r2SCAN+rVV10 predicts that LaMnOTe [P21/m] has a ρ of 6.74 g/cm³, a cohesive energy (E$_{coh}$) of 5.35 eV/atom and a DOS(E$_{F}$) of 0.21 per eV per atom.
r2SCAN+U gives Ba2 F6 Mn1 [I4/mmm] a maximum atomic magnetic moment μ$_{max}$ of 4.17 μ_B, a magnetization of 0.00 T and an energy by which FM order is favored over the best competing order of -27 meV per magnetic atom.
hybrid DFT (HSE06) predicts that Br2 V1 [R$\bar{3}$m] has a calculated minimum direct band gap of 4.11 eV.
DFT (r2SCAN) gives Ca5Mg2Rh9B2 [P-6m2] a ΔH$_{f}$ of -0.51 eV/atom.
r2SCAN+rVV10 predicts that L21 Co$_{2}$CrAl has a maximum atomic magnetic moment μ$_{max}$ of 1.52 μ_B, a magnetization of 0.78 T, an absolute value of the spin polarization at E$_{F}$ of 98 % and an energy by which FM order is favored over the best competing order of 38 meV per magnetic atom. Measurements on Co2CrAl (Fm-3m) find a saturation moment per atom of 0.388 μB.
DFT (r2SCAN) gives Al1 Co2 Ge1 Si1 [P3m1] a ΔH$_{f}$ of -0.30 eV/atom.
r2SCAN, from the elastic constants predicts that Co1 Na2 O3 [Cmcm] has a longitudinal sound velocity v$_{l}$ (polycrystalline average) of 5.58 km/s, a transverse elastic wave velocity v$_{t}$ of the polycrystalline material of 2.95 km/s and a Debye temperature (T$_{D}$) derived from the elastic tensor of 387 K.
r2SCAN+rVV10 predicts that Nb8 S1 Se1 [P4/nmm] has a volume of 18.0 Å^3/atom.